According to r2SCAN+rVV10, PtBa8S3I4 [#166] has an electric field gradient asymmetry η at the sulfur nucleus of 0.31.

According to r²SCAN, Ti2CrFeIr2Al2 [P-4m2] has an electric field gradient asymmetry η at the chromium nucleus of 0.28.

At the r²SCAN level, ZnAuLa6 [#139] shows an electric field gradient asymmetry η at the zinc nucleus of 0.00.

According to r²SCAN, Ir6FeV [#123] has an electric field gradient asymmetry η at the vanadium nucleus of 0.99 and an electric field gradient asymmetry η at the iron nucleus of 0.01.

According to r²SCAN, ZnPt2Si2 [#12] has an electric field gradient asymmetry η at the silicon nucleus of 0.16.

According to r²SCAN, TiRhPt3 [C2/m] has an electric field gradient asymmetry η at the rhodium nucleus of 0.35.

According to r²SCAN, HgMgTh [#189] has an electric field gradient asymmetry η at the thorium nucleus of 0.40.

According to r2SCAN+rVV10, InAsTe3 [#11] has an electric field gradient asymmetry η at the indium nucleus of 0.01.

At the r²SCAN level, Sr4InP [P4/mmm] shows an electric field gradient asymmetry η at the strontium nucleus of 0.01 and an electric field gradient Vzz at In of 7.59 ×10²¹ V/m².

At the r²SCAN level, IrMnP [#62] shows an electric field gradient asymmetry η at the manganese nucleus of 0.11, an electric field gradient Vzz at Ir of -8.43 ×10²¹ V/m² and an electric field gradient asymmetry η at the iridium nucleus of 0.14.

At the r²SCAN level, IrRhTi2 [#63] shows an electric field gradient asymmetry η at the rhodium nucleus of 0.12, an electric field gradient Vzz at Ir of -9.89 ×10²¹ V/m², an electric field gradient asymmetry η at the iridium nucleus of 0.91, an Ir quadrupolar coupling magnitude of 195 MHz and a highest NQR transition frequency for Ir of 110 MHz.

According to r²SCAN, Sc2CoIr5B2 [P4/mbm] has an electric field gradient asymmetry η at the scandium nucleus of 0.18 and an electric field gradient Vzz at Co of -9.33 ×10²¹ V/m².

At the r²SCAN level, PtCoV [#63] shows an electric field gradient asymmetry η at the vanadium nucleus of 0.06 and an electric field gradient asymmetry η at the cobalt nucleus of 0.17.

According to r²SCAN, Ir2WTi3 [#65] has an electric field gradient asymmetry η at the tungsten nucleus of 0.10, an electric field gradient Vzz at Ir of 17.4 ×10²¹ V/m², an electric field gradient asymmetry η at the iridium nucleus of 0.08, an Ir quadrupolar coupling magnitude of 344 MHz and a highest NQR transition frequency for Ir of 172 MHz.

At the r²SCAN level, 197Au Mössbauer spectroscopy of AuCuRhMn [#119] shows an electric field gradient asymmetry η at the gold nucleus of 0.00.

According to r²SCAN, Pt2FeMn [#65] has an electric field gradient asymmetry η at the iron nucleus of 0.13.

According to r²SCAN, IrCoMnTa [#47] has an electric field gradient asymmetry η at the cobalt nucleus of 0.35.

According to r²SCAN, PtSc2Si2 [#71] has an electric field gradient asymmetry η at the silicon nucleus of 0.22.

According to r²SCAN, Sn4PtPdSr2 [#38] has an electric field gradient asymmetry η at the palladium nucleus of 0.30, an electric field gradient Vzz at Pt of -9.11 ×10²¹ V/m² and an electric field gradient asymmetry η at the platinum nucleus of 0.41.

According to r²SCAN, AuMgGd [#189] has an electric field gradient asymmetry η at the gadolinium nucleus of 0.06.

At the r²SCAN level, IrMo2Ti3 [#65] shows an electric field gradient asymmetry η at the molybdenum nucleus of 0.20, an electric field gradient Vzz at Ir of 19.4 ×10²¹ V/m² and an electric field gradient asymmetry η at the iridium nucleus of 0.20.

At the r²SCAN level, Ru2PtGa4 [I4/mmm] shows an electric field gradient asymmetry η at the ruthenium nucleus of 0.18, an electric field gradient Vzz at Pt of 16.0 ×10²¹ V/m² and an electric field gradient asymmetry η at the platinum nucleus of 0.00.

At the r²SCAN level, AuPt2La2 [#127] shows an electric field gradient asymmetry η at the lanthanum nucleus of 0.85, an electric field gradient Vzz at Pt of 24.1 ×10²¹ V/m² and an electric field gradient asymmetry η at the platinum nucleus of 0.30.

According to r²SCAN, CdVCe2As2O2 [#115] has an electric field gradient asymmetry η at the arsenic nucleus of 0.66.